Computed values

| crystal | system | theory | remark | result |
|---|---|---|---|---|
| otherwise clean Ge(001)-2×1 | reaction PHC(CH3)3* → PC(CH3)3* + H* (decomposition of an adsorbed fragment; the group's H moves to a surface Ge atom that is three or more bonds from its site, and its P atom bonds to a surface Ge atom that is two bonds from its site) at the two atoms of one dimer (Ge-PHC(CH3)3 and Ge-H), 2.56 nm² cell | transition-state theory on r²SCAN+rVV10 | this method missed its lab check on barriers | log10 of the rate constant of crossing the barrier in s⁻¹ (300 °C) 2.2; log10 of the rate constant of crossing the barrier in s⁻¹ (400 °C) 3.7; log10 of the rate constant of crossing the barrier in s⁻¹ (500 °C) 4.9 |
| β-ZrF4 (-111) facet | ligand transfer F* + Zn(C2H5)2 → C2H5* + ZnF(C2H5), which hands C2H5 to a top Zr atom (originally bonded to 6 F), 1.80 nm² supercell | transition-state theory on HSE06-D3(BJ)//r²SCAN+rVV10 | r2SCAN+rVV10 missed its lab check on barriers; a lower path may exist; the products lie above the transition state | log10 of the rate constant of crossing the barrier in s⁻¹ (from the adsorbed state, 150 °C) 6.0; log10 of the rate constant of crossing the barrier in s⁻¹ (from the adsorbed state, 250 °C) 7.0; log10 of the rate constant of crossing the barrier in s⁻¹ (from the adsorbed state, 350 °C) 7.6 |
| β-Si3N4(10-10) slab capped with 4.5 NH2/nm² and 4.5 NH/nm² | etch step (*N)3Si(NH2) + HF(g) + H2O(g) → (*N)3SiF + H2O(g) + NH3(g) (HF replacing NH2, with H2O as the proton's relay), cell area 1.32 nm² | transition-state theory on HSE06-D3(BJ)//r²SCAN+rVV10 with a CCSD(T) cluster correction | r2SCAN+rVV10 missed its lab check on barriers; a proton is already shared or passed in the adsorbed state | log10 of the rate constant of crossing the barrier in s⁻¹ (from the adsorbed state, 25 °C) -0.4; log10 of the rate constant of crossing the barrier in s⁻¹ (from the adsorbed state, 250 °C) 5.8; log10 of the rate constant of crossing the barrier in s⁻¹ (from the adsorbed state, 600 °C) 9.2 |
| α-cristobalite SiO2(101) with 4.9 single silanols per nm² | reaction O-SbCl2* + Se(SiMe3)2 → O-SbCl(Se(SiMe3))* + SiMe3Cl (ligand swap with a co-reactant; following O-H* + SbCl3 → O-SbCl2* + HCl; the grafted Sb is bonded to one O of the surface), 1.63 nm² cell | transition-state theory on ωB97M-V//r²SCAN+rVV10 | not checked against measurements; a higher saddle may lie on the way | log10 of the rate constant of crossing the barrier in s⁻¹ (from the adsorbed state, 100 °C) -5.8; log10 of the rate constant of crossing the barrier in s⁻¹ (from the adsorbed state, 200 °C) -2.1; log10 of the rate constant of crossing the barrier in s⁻¹ (from the adsorbed state, 300 °C) 0.3; log10 of the rate constant of crossing the barrier in s⁻¹ (from the adsorbed state, 400 °C) 1.9 |
| Ta(110) with a terrace F coverage of 3.3 nm⁻² | etch step *TaO + *F → TaOF(g) (the Ta is an adatom, and takes F from the terrace), 1.23 nm² supercell | transition-state theory on r²SCAN+rVV10 | not checked against measurements; a higher saddle may lie on the way; the products lie above the transition state | log10 of the rate constant of crossing the barrier in s⁻¹ (25 °C) 2.5; log10 of the rate constant of crossing the barrier in s⁻¹ (250 °C) 6.8; log10 of the rate constant of crossing the barrier in s⁻¹ (600 °C) 9.2 |
| InGaZnO4 (amorphous, OH coverage 6.9 nm⁻²) | reaction O-SiH(NMe2)2* + H2O → O-SiH(NMe2)(OH)* + HNMe2 (co-reactant's ligand exchange; following O-H* + SiH(NMe2)3 → O-SiH(NMe2)2* + HNMe2; the grafted Si is bonded to one O of the surface), cell area 1.16 nm² | transition-state theory on RPBE//r²SCAN+rVV10 | r2SCAN+rVV10 missed its lab check on barriers; a higher saddle may lie on the way; one patch of a glass that a learned potential made; this method's largest rise lies between other states | log10 of the rate constant of crossing the barrier in s⁻¹ (from the adsorbed state, 300 °C) 11.9; log10 of the rate constant of crossing the barrier in s⁻¹ (from the adsorbed state, 400 °C) 12.0 |
| otherwise H-covered 3C-SiC(001)-2×1 | reaction NH2* → NH* + H* (decomposition of an adsorbed fragment; the group's H moves to a surface Si atom that is bonded to its site) at the two atoms of one dimer (Si-NH2 and bare Si), 1.52 nm² cell | transition-state theory on HSE06-D3(BJ)//r²SCAN+rVV10 | r2SCAN+rVV10 missed its lab check on barriers; the reference surface relaxed to a lower form | log10 of the rate constant of crossing the barrier in s⁻¹ (1100 °C) 4.6; log10 of the rate constant of crossing the barrier in s⁻¹ (1350 °C) 6.0; log10 of the rate constant of crossing the barrier in s⁻¹ (1600 °C) 7.1 |
| (2×1) dimer reconstruction of silicon (100) bearing one chemisorbed hydrogen atom on each dimer atom | reaction Si-H* + LaCp3 → Si-La(C5H5)2* + CpH (ligand exchange on a hydrogen-ended surface), cell area 1.18 nm² | transition-state theory on HSE06-D3(BJ)//r²SCAN+rVV10 | not checked against measurements; the products lie above the transition state | log10 of the rate constant of crossing the barrier in s⁻¹ (from the adsorbed state, 100 °C) -4.1; log10 of the rate constant of crossing the barrier in s⁻¹ (from the adsorbed state, 200 °C) -1.0; log10 of the rate constant of crossing the barrier in s⁻¹ (from the adsorbed state, 300 °C) 1.1; log10 of the rate constant of crossing the barrier in s⁻¹ (from the adsorbed state, 400 °C) 2.6 |